Sn2Ge3S2Se3 in Cm, (010) surface, 7.9 Å film by MACE-MPA-0 (machine-learned potential) => surface energy 0.11 J/m2
AlMo₂Ti(110) in F-43m, No. 216, 6.6 Å thick by HSE06 (remark: doubtful: it includes the strain energy of another functional's geometry) => surface energy 2.38 J/m2
Cd₆SSe₄Te(100) in C2, No. 5, 12.9 Å thick by r2SCAN => surface energy 0.35 J/m2
Al₅NbTi₂(100) in I4/mmm, No. 139, 3.9 Å thick by HSE06 (remark: doubtful: it includes the strain energy of another functional's geometry) => surface energy 1.92 J/m2